We ran r²SCAN on Y2MnZnC (P4/mmm) (remark: With all its spins parallel, the crystal lies 246 meV per spin above this order in r2SCAN, which is far more than in the model. So its spins don't follow the model, and none of these values can be relied on) and found that its Curie-Weiss temperature θCW is 192 K, its maximum spin wave speed c_max is 77 km s⁻¹ and its magnon velocity (minimum) is 47 km s⁻¹.
We ran r²SCAN on Y2Cu4AuGa3 (No. 115) and found that its electric field gradient (EFG) Vzz at gold nuclei is -10.5 ×10²¹ V/m², its electric field gradient asymmetry η at the gold nucleus is 0.00, its magnitude of CQ(Au) is 138 MHz and its Au NQR frequency ν_NQR (highest line) is 69.2 MHz.